{"compound": "Ni at the coincidence interface of Rh(111) with Ti(0001)", "system": "one solute atom per 1.00 nm², matched at 16:13 surface cells, rotated by 13.9°, Ti strained by 1.6% and 1.6%", "method": "RPBE", "remark": "not checked against measurements; an idealized interface, with no sites tried inside the Ti; a lower structure may exist", "ΔE_seg for the most stable segregation site, bulk Rh substitutional reference (negative = attractive) [eV]": -0.15}
{"compound": "Sn solute atom in the Σ7 (321)/[-111] symmetric tilt GB in face-centred cubic Rh", "system": "substituting for Rh 1.9 Å from the boundary plane, one solute atom per 0.81 nm²", "method": "r2SCAN", "remark": "this method missed its lab check", "energy of the segregated solute minus that of the solute on a substitutional site in bulk Rh [eV]": -0.24}